## unsupported 5-cation-layer (111) slab cleaved from ferroelectric o-ZrO2 (Pca21), polar axis c, in-plane lattice relaxed, with areas as cut, with 1 × (OH⁻ added on the positive face and H⁺ added on the negative face) per 46 Å² cell
r2SCAN+rVV10 results
remark: not checked against measurements
⟨d_M–O⟩ for μ_3-O at the positive polar surface: 2.18 Å
average Bader charge of 3-fold coordinated O on the positive polar surface: -1.32 e
⟨d_M–O⟩ for μ_4-O at the positive polar surface: 2.18 Å
average Bader charge of 4-fold coordinated O on the positive polar surface: -1.35 e
d_avg(OH–cation) for 2-fold coordination at the positive polar surface: 2.23 Å
average Bader charge of OH coordinated to 2 cations on the positively polarized surface: -0.70 e

## InGaZnO4 [P2/m], Ga on Zn's site next to a vacancy of O, with its cations ordered, on the O site with 2 Ga + 2 Zn neighbours at a mean 1.99 Å, net spin 1 μB at charge +2 and 0 μB at charge +1, in a metastable form at charge +2
HISS + one-dimensional multiphonon theory with HSE06 coupling results
remark: one charge is never the lowest (negative U); the pair isn't bound at some charges; near or past the s-wave limit, so it only shows fast capture; such values missed their lab check badly, and real capture can be far faster
direct non-radiative multiphonon capture cross-section for electrons at room temperature, defect initially in charge state +2: 1.7e-12 cm²

## hydrogen atom transfer from adsorbed AlH(N(CH3)3) to the W(110) surface leaving adsorbed Al(N(CH3)3)
optB88-vdW//rev-vdW-DF2 results
remark: the same calculation in rev-vdW-DF2 missed its lab check
activation energy from the adsorbed reactant: 0.12 eV

## α-Ga2O3 [R-3c], C on O's site, charge +4, C relaxed off the site, like an interstitial beside a vacancy, no free-carrier scattering, 1e20 defects/cm³, 300 K, relaxation-time approximation
HSE06 (partly with r2SCAN force constants) + T-matrix and Boltzmann transport results
remark: the same calculation in r2SCAN missed its lab check on dopants that give free carriers; the defect's scattering is probably a little low
cut-off frequency below which phonon modes account for 50% of the lattice heat conduction: 2.2 THz
phonon mean free path ℓ at which the normalised accumulated κ is 50%: 36 nm

## Si(100)-(2×1), OH + H on every dimer, non-alternating (all OH on the same side of the dimer row), reaction O-H* + GaMe3 → O-GaMe2* + CH4 (first ligand exchange), 1.18 nm² supercell
transition-state theory on rev-vdW-DF2//r2SCAN+rVV10 results
remark: r2SCAN+rVV10 missed its lab check on barriers
log10(rate/s⁻¹) per free site from the gas at 1 Torr, 100 °C: 0.1
log10(rate/s⁻¹) per free site from the gas at 1 Torr, 200 °C: 0.1
log10(rate/s⁻¹) per free site from the gas at 1 Torr, 300 °C: 0.1
log10(rate/s⁻¹) per free site from the gas at 1 Torr, 400 °C: 0.2
log10 of the rate coefficient in s⁻¹ for crossing the barrier out of the adsorbed state at 100 °C: 3.8
log10 of the rate coefficient in s⁻¹ for crossing the barrier out of the adsorbed state at 200 °C: 5.7

## Ru2NbAl [Fm-3m], r2SCAN structure
r2SCAN meta-GGA results
remark: its Fermi surface is small, so slight doping could change this greatly; it has a gap, or nearly one, in some functional, so may be no metal
v_F (Fermi-surface average): 3.61 ×10⁵ m/s

## a rearranged form of fluorinated rutile TiO2(110), with terminal F and bridging F, after adsorbing 5.2 HF per nm², 1.15 nm² cell
r2SCAN+rVV10 results
remark: a rebuilt layer, which a real surface needn't reach; sensitive to the slab's thickness
mean QTAIM (Bader) atomic charge in the starting surface, surface Ti subsequently bonded to 1 added F: 2.37 e
mean Bader charge of surface Ti bonded to 1 added F, after modification: 2.41 e
pre-modification mean length of intact back-bonds to F and O at surface Ti sites that receive 1 added F: 1.976 Å
post-modification mean length of intact back-bonds to F and O at surface Ti sites with 1 added F: 1.918 Å

## isolated W atom on a suspended pristine 1H-MoTe2 monolayer
RPBE on r2SCAN+rVV10 geometries results
remark: the same calculation in r2SCAN+rVV10 missed its lab check
E_b at the lowest-energy site, relative to the free atom (positive = bound): 4.78 eV
saddle-point energy for permeation relative to the free atom: -0.76 eV

## non-crystalline In–Ga–Zn oxide with [In]:[Ga]:[Zn] = 1:3:2, Ga atom (neighbours O at 1.82, 1.83 and 1.86 Å; nearest metal Ga at 3.03 Å; 1.84 Å from the defect) with the most spin in its sphere at an O vacancy (charge +1; the missing O was bonded to 3 Ga; nearest metals Ga at 1.7 Å, Ga at 1.8 Å, Ga at 1.9 Å, Zn at 3.5 Å and Zn at 3.5 Å)
r2SCAN meta-GGA results
remark: not checked against measurements; a learned potential made the glass; this method's Ga and In couplings were 30 to 70% too small in two measured radicals; the isotropic part lacks core polarization; this form is never the stable one in HSE06
A_iso(⁶⁹Ga): 1027 MHz
principal hyperfine parameter A_ii(⁶⁹Ga), smallest by absolute value: 967 MHz
⁶⁹Ga hyperfine coupling A_yy (intermediate-magnitude principal value): 969 MHz
largest-magnitude principal value of the ⁶⁹Ga hyperfine tensor: 1145 MHz

## monoclinic HfO2 [P21/c], Mo at the Hf position, charge -3, spin 1/2, about C1 symmetry, nucleus: Hf with 7 O at 1.99 to 2.29 Å, 3.89 Å from the atom with the most spin
HSE06 hybrid DFT results
remark: hardly checked against measurements for such a metal; this charge is never the stable one; the isotropic part lacks core polarization
Hf-177 isotropic HFCC: 6.37 MHz
axial hyperfine constant b of hafnium-177 with A∥ = a + 2b: 0.28 MHz

## isolated neutral Si–Sb atom pair, lowest-energy state found, classical scattering from the repulsive branch, as a function of c.m. collision energy
scalar-relativistic LDA results
remark: not checked against measurements; the basis may hold a barely bound electron too tightly
momentum transfer cross-section σ_mt at a collision energy of 3000 eV: 0.588 Å²

## interstitial N at the (111) twin boundary in MnP-type NiSi, 0.88 solute atoms per nm²
GGA-PBEsol results
remark: not checked against measurements
minimum E_seg with respect to an equivalent bulk NiSi site (negative if bound): -1.20 eV

## LuPd2Si2 [I4/mmm]
RPBE results
remark: not checked against measurements
product of bulk resistivity and electron mean free path for current along a, with constant mean free path: 14.8 ×10⁻¹⁶ Ω m²
ρλ along the c axis at constant λ: 7.69 ×10⁻¹⁶ Ω m²
(ρ₀λ)_avg, average over transport directions, constant mean free path: 11.3 ×10⁻¹⁶ Ω m²

## gaseous Ga(O2CH)3, name: tris(formato)gallium
ωB97M-V//ωB97X-D3(BJ) results
E(cation//rearranged cation) − E(cation//neutral): -1.28 eV

## Sn-substituted anatase TiO2 (1 Sn on Ti sites per 8 formula units), (001)-oriented film under +2% biaxial strain, space group P2
r2SCAN+rVV10 results
remark: not checked against measurements
E(strained) − E(stress-free): 25.6 meV per formula unit
avg. in-plane stress (tensile +, compressive −): 5.8 GPa

## zinc blende AlN with Ca on 25% of the cation sites and Hf on 25% of the cation sites, stress-free, one quasi-random Al24Ca12Hf12N48 cell
DFT-LDA results
remark: not checked against measurements
a: 4.674 Å